First-principles data

HSE06 predicts that Y2TiO2N2 (R3m) has a calculated least direct gap of 2.60 eV.